Computed values

crystal; space group; system; functional; remark; result
Si(001)-2×1 surface with a single subsurface C atom beneath the reactive site, otherwise clean; -; reaction Cl* + H* → HCl(g) (recombinative desorption) at the two atoms of one dimer (Si-Cl and Si-H), 2.36 nm² cell; HSE06-D3(BJ)//r2SCAN+rVV10; not checked against measurements; reaction energy with products at infinite separation 3.11 eV
MoOBr2 adsorbed on Mo(321); -; -; RPBE//rev-vdW-DF2; "the same calculation in rev-vdW-DF2 missed its lab check; a pose with a barely broken bond is lower; some starts fell apart, so it may be short-lived"; "adsorption energy (negative values indicate binding) -4.54 eV; formation energy taking Mo(s), HBr(g), H₂O(g) and H₂(g) as the reference states -4.13 eV"
polar orthorhombic (Pca21) Hf0.5Zr0.5O2 with Cd on 6.25% of the cation sites and compensating vacancies on 3.12% of the O sites; -; stress-free, one quasi-random Hf15Zr15Cd2O62 cell; DFT (LDA); not checked against measurements; one third of the trace of the optical dielectric tensor 5.28
dissociation of TiI₄* into TiI₃* and I* on the Si-terminated C54 TiSi₂(111) surface precovered with 10.3 Cl atoms/nm²; -; 1.36 nm² cell; optB88-vdW//rev-vdW-DF2; "the same calculation in rev-vdW-DF2 missed its lab check on clean surfaces' barriers; the surface itself rearranges; the layer rearranges into a lower form than its reference; it may split as it lands; the layer has a lower arrangement that the search missed; counts from the reactant's rearranged layer; the top may be too high, as its layer is in a higher form than the reactant's; may include a further rebuilding of the surface"; activation energy from the adsorbed reactant 1.37 eV
breakdown of CCCCC already adsorbed on Al/Ni-terminated NiAl(110) into CCC* and C2*; -; -; RPBE//rev-vdW-DF2; not checked against measurements; ΔE of reaction with adsorbates at infinite separation 0.36 eV
diamond-cubic Ge; -; Mgᵢ, charge +2, no free-carrier scattering, 1e20 defects/cm³; r2SCAN + T-matrix and Boltzmann transport; this method missed its lab check on dopants that give free carriers; "300 K lattice thermal conductivity with phonon MFPs boundary-limited to 20 nm 6.83 W/m-K; 300 K lattice thermal conductivity with phonon MFPs boundary-limited to 100 nm 14.3 W/m-K; 300 K lattice thermal conductivity with phonon MFPs boundary-limited to 1000 nm 27.4 W/m-K"
interstitial H near the interface of SiO2 on the polar faces of 4H-SiC; -; 4.1 Å into the amorphous SiO2 from interface 2, the C face, (000-1), of 4H-SiC against SiO2, bonded to 1 O at charge +1, bonded to 1 Si at charge -1; TASK; "one site in one model; the same calculation in HSE06 missed its lab check"; Fermi level above the 4H-SiC VBM at which charge states +1 and -1 have equal formation energy 2.21 eV
V_O near the a-HfO₂/a-In₃GaZn₂O₈ interface; -; 2.8 Å into the amorphous In3GaZn2O8 from interface 2, at a site bonded to 3 In + 1 Zn; TASK; "one site in one model; a metastable level in HSE06; the glass itself may hold the carrier; a lower structure may be missing; the same calculation in HSE06 missed its lab check"; E_t − E_v (+2/+1), a-In₃GaZn₂O₈ 1.53 eV
polar orthorhombic HfO₂ (space group Pca2_1) with 12.5% of the cations replaced by La and 12.5% by Nb; -; stress-free, one quasi-random Hf24La4Nb4O64 cell, uniform polarization reversal with the polar and spacer layers swapping roles; r2SCAN+rVV10; -; "transition-state cell volume normalized per cation site 34.98 Å^3; computed VBM–CBM gap (at the transition state) 3.56 eV"
C at the coincidence interface of Ru(0001) with Ti-terminated TiN(111); -; one solute atom per 1.01 nm², matched at 16:13 surface cells, rotated by 13.9°, TiN strained by 0.3% and 0.3%; RPBE; "the same calculation in r2SCAN missed its lab check; an idealized interface, with no sites tried inside the TiN; the conductor would break within itself first"; solute-induced change in the work of separation per solute atom in the Rice-Wang model, solute on the TiN side after fracture (negative = embrittling) 0.27 eV
Hf(NEt2)4 adsorbed on Si(100)-(2×1), with one Cl on each dimer atom; -; coverage 0.42 per nm², intact; HSE06-D3//r2SCAN+rVV10; "not checked against measurements; the gap nearly closes, so it's sensitive to the cell and method"; E_ads (negative for stable adsorption) -0.78 eV
Cu4 cluster adsorbed on clean alpha-Al₂O₃(0001); -; unreacted with the surface; r2SCAN+rVV10; "this method missed its lab check; the flat form isn't level"; energy of the heaped or upright form less the flat-lying form 0.51 eV
elementary step WOCl₃* + * → WOCl₂* + Cl* on W(110); -; -; harmonic transition-state theory on rev-vdW-DF2; "this method missed its lab check on barriers; further bonds break past the saddle"; "log10 k_fwd (s⁻¹) at 200 °C 10.4; log10 k_fwd (s⁻¹) at 300 °C 10.8; log10 k_fwd (s⁻¹) at 400 °C 11.1; log10 of the site-normalized backward rate constant in s⁻¹ at unit coverages, 300 °C 7.3"
product adduct in the gas-phase ligand-exchange reaction of IrF₆ with AlCl₃ to give IrClF₅ and AlCl₂F; -; quartet; ωB97X-D3(BJ); -; "entropy change from the isolated reactants at 298 K and 1 bar -139.4 J/(mol K); length of the shorter additional bond between the reactants (F-Al) 1.81 Å; F–Al Mayer bond order (shorter extra bond linking the reactants) 0.66; r(F-Al) for the longer additional inter-reactant bond 1.86 Å; F–Al Mayer bond order (longer extra bond linking the reactants) 0.60; additional inter-reactant F–Cl bond distance 4.02 Å"
amorphous In2O3; -; "O atom (bonded to 4 In; 2.99 Å from the defect) at an O vacancy (charge +2; the missing O was bonded to 3 In; nearest metals In at 2.5 Å, In at 2.9 Å, In at 3.2 Å, In at 3.6 Å and In at 3.8 Å)"; DFT (r2SCAN); "such values missed their lab check; a learned potential made the glass; includes a lasting rearrangement of the glass"; "¹⁷O quadrupole coupling constant (C_Q) -1.76 MHz; η (EFG) 0.27"
organosilicate glass (SiCOH) with CH2 as a quarter of its bridges (modelled as Si32C16O48H32); -; reaction Si-C + NH3 → Si-NH2 + H-C of one molecule with one Si-C bond, lowest found in a search over such bonds; r2SCAN+rVV10; "barely checked against measurements; the glass is a bond-switching model; probably about 0.2 eV too low, to judge by coupled cluster on molecules"; E_TS (vs. free gas + empty glass) 1.55 eV
gas-phase reaction HfI4 + C6H5OH → Hf(OC6H5)I3 + HI; -; "second reactant: a molecular model of a phenolic hydroxyl; surface modeled: an oxidised carbon mask, or a resist"; ωB97X-D3(BJ); -; "ΔS_r(T = 298 K, P = 1 bar) -1.2 J/(mol K); reaction zero-point energy change ΔE_ZPE -14.5 kJ mol⁻¹"
interstitial H in amorphous In-Ga-Zn oxide (In:Ga:Zn = 2:3:1); -; -; DD-PBE0; "a learned potential made the glass; not checked against measurements; in r2SCAN it would probably ionise first at some sites"; standard deviation of the minimum single-jump activation energy across sites (H hopping among metals, charge -1) 0.37 eV
wurtzite AlN alloyed with Zn and Si at 16.7% and 16.7% of the cation sites, respectively; -; (0001) film at +3% biaxial strain, one quasi-random Al32Zn8Si8N48 cell; r2SCAN+rVV10; -; "average Born effective charge of N perpendicular to the c axis -2.57 e; mean Z*_zz of N (z ∥ c) -2.71 e"
dissociation of MoO(NH₃)Cl₄* into MoOCl₄* and NH₃* on Mo/N-terminated β-Mo₂N(001); -; -; RPBE//rev-vdW-DF2; "this method puts whole depositions too far uphill; the program warned about an electronic state"; ΔE of reaction with adsorbates at infinite separation -1.52 eV
N(CH3)2 adsorbed on Co/Si-terminated CoSi(100); -; -; rev-vdW-DF2; this method missed its lab check; reaction energy to form it from the gases CH₄, NH₃ and H₂ 0.76 eV
Ru(PF₃)₃⁺ + H dissociation pathway of isolated RuH(PF₃)₃⁺; -; -; ωB97M-V//ωB97X-D3(BJ); not checked against measurements; D(0 K) 2.88 eV
Al3Nb; I4/mmm; randomly placed Nb vacancies, D022 structure, 6.2 per 100 lattice sites, or 25% of the Nb sites, atoms at rest, averaged over directions; r2SCAN + Kubo-Greenwood on PBEsol geometries; "not checked against measurements; the true value may be far higher, owing to localization; the host has few or slow carriers, so it may be off severalfold"; "ρ_res 357 μΩ-cm; residual resistivity per unit defect concentration 57 μΩ cm per % of sites"
(0001) face of beta-Si₃N₄ bearing 6.0 NH₂ and 6.0 NH species per square nanometre; -; "C atom (in C10H24N3W; bonded to 3 H and N; one of 2 alike) of the adsorbed product of the step N-H* + W(NtBu)2(NMe2)2 → N-W(NtBu)2(NMe2)* + HNMe2, coverage 0.67 per nm²"; r2SCAN ΔSCF on r2SCAN+rVV10 geometries; "its lab check passed, but had no case like this; the product may have lower forms"; C 1s BE (vs. E_vac of the adsorbate-free surface, one-point calibration to experiment) 289.87 eV
dissociative ionization of gaseous CoCl₂(NH₃) to CoCl₂⁺ + NH₃ + 2e⁻ by electron impact; -; -; ωB97M-V//ωB97X-D3(BJ); not checked against measurements; 0 K thermochemical threshold energy 11.89 eV
reaction HCHO* → CH₂* + O* on Ru/Si-terminated CsCl-type RuSi(110); -; -; harmonic transition-state theory on RPBE//rev-vdW-DF2; -; "log10 k_fwd (s⁻¹) at 200 °C 2.0; log10 k_fwd (s⁻¹) at 300 °C 3.9; log10 k_fwd (s⁻¹) at 400 °C 5.3; log10 of the site-normalized backward rate constant in s⁻¹ at unit coverages, 300 °C 4.1; base-10 logarithm of the reactive sticking coefficient at 300 °C -10.9"
ZrO₂:In (Pca2₁, 12.5% cation-site substitution, 3.12% of O sites vacant for charge balance); -; stress-free, one quasi-random Zr28In4O62 cell, single domain, axis 1 the long one and 3 along the polarization as counted from fluorite; r2SCAN+rVV10; not checked against measurements; "piezoelectric modulus d33 -2.4 pm/V; piezoelectric modulus d31 -2.5 pm/V; piezoelectric modulus d32 -2.7 pm/V; piezoelectric modulus d15 -2.0 pm/V; piezoelectric modulus d24 9.1 pm/V; piezoelectric strain coefficient d33,f of a laterally clamped film, along c -4.03 pm/V"
activated complex through which MoOF₄ and Si₂H₆ exchange ligands in the gas phase to form MoH(O)F₃ and SiH₃SiH₂F; -; singlet path; ωB97X-V; -; "r_Mo–F (breaking bond) 2.10 Å; Mayer bond order of the breaking Mo–F bond 0.37; r_Si–H (breaking bond) 1.68 Å; Mayer bond order of the breaking Si–H bond 0.44; r_Mo–H (forming bond) 1.85 Å; Mayer bond order (MBO) of the Mo–H bond being formed 0.50"
regular Si-Si bond with added 2 F near the interface of SiO2 on Si(001) (model 3); -; 1.6 Å into the Si from interface 1; DFT (r2SCAN); "one site in one model; shallow levels aren't counted"; most stable charge state over the full Si bandgap 0.00 e
MoSi₂; No. 139; Snᵢ diffusion; optB86b-vdW on r2SCAN geometries; "not checked against measurements; may not be converged with the cell's size; a lower, disordered structure isn't counted"; solution energy at the highest saddle point, relative to bulk Sn 9.31 eV
the gas-phase ion-pair formation e⁻ + GeOF2 → GeOF⁺ + F⁻ + e⁻; -; -; r2SCAN-D4//ωB97X-D3(BJ); not checked against measurements; 0 K thermochemical threshold energy 11.53 eV
NiSi; No. 62; (201) slab, outer planes as cut: Ni/Si/Ni/Si at depths of 0.0/0.1/0.3/0.6 Å, axes: 5.2 × 3.4 × 5.6 Å; rev-vdW-DF2; not checked against measurements; surface energy σ 2.22 J/m^2